Calculated properties

At the vdW-DF3-opt2 level, a monoclinic La₂NiAu₂(010) slab [C2/m] (8.0 Å thick) shows a density of states within about 0.2 eV of the Fermi energy of 0.699 states/eV per atom.
According to PET-OMat-S (machine-learned potential), a monoclinic FeRhS₄(010) slab [P2₁/c] (11.0 Å thick) has an E_surf of 0.50 J/m².
According to HSE06, a tetragonal Pt₈In(100) slab [I4/mmm] (12.6 Å thick) (remark: doubtful: it includes the strain energy of another functional's geometry) has an E_surf of 2.08 J/m².
At the vdW-DF-C09 level, a sheet of Hf2TaSe6 [R-3] (2 layers) shows a WF of 5.07 eV.
At the HSE06 level, a fluorine-on-oxygen substitution (4-fold site) in güggenite (MgCu₂O₃) (1/24 substitution) (remark: doubtful: the cell isn't fully relaxed) shows a ΔE_sub of -1.06 eV.
At the HSE06 level, a rhombohedral NiCuSn₆(112̄0) slab [R3̄] (9.3 Å thick) (remark: doubtful) shows a density of states within about 0.2 eV of the Fermi energy of 0.247 states/eV per atom.
At the r2SCAN level, a gold-on-platinum substitution (next to 8 Pt and 4 Zn) in tetragonal Pt₅Pd₂Zn [I4/mmm] (1/25 substitution) shows a density of states within about 0.4 eV of the Fermi energy of 0.937 states/eV per atom.
At the HISS level, triclinic LuGaB₂O₅N [P1] (intermediate pair) (remark: doubtful) shows a calculated largest gap near EF of 3.831 eV.
According to PBEsol, a neutral Ta vacancy in HfTaFe4 [F-43m] (24-atom cell, from the pure elements) has an E_f of 2.90 eV.
At the HSE06 level, a zirconium-on-scandium substitution (site 1 of 3) in tetragonal ScAlN₂ [P4mm] (1/12 substitution) (remark: doubtful) shows a calculated largest gap near EF of 1.133 eV.
At the MS-PBEl level, Mo substituting for Ti in TiTa2Sb [P42/mmc] (1 in 8) shows a density of states within about 0.4 eV of the Fermi energy of 0.874 states/eV per atom.
At the r2SCAN+rVV10 level, a manganese-on-tin substitution in ilmenite-type ZnSnO₃ (1/8 substitution) shows a total spin magnetic moment of the cell of 3 Bohr magnetons and a maximum local spin moment of 2.645 Bohr magnetons.
At the r2SCAN+D3(BJ)-ATM+SOC level, a neutral Al vacancy in Pd9Al2Bi [P4/mmm] (48-atom cell) shows a density of states within about 0.4 eV of the Fermi energy of 0.581 states/eV per atom.
According to sX-LDA, a tetragonal K₄AgCl₅(110) slab [I4] (13.5 Å thick) has an IP of 6.01 eV.
At the MACE-MPA-0+D3(BJ) (machine-learned potential) level, monoclinic ZrS₂I₂ [C2/m] shows a ΔEf of -1.20 eV per atom.
At the PBEsol level, monoclinic Sc₈RuCu₂ [C2/m] (remark: without LO-TO splitting) shows a highest optical phonon frequency at Γ of 273 cm-1.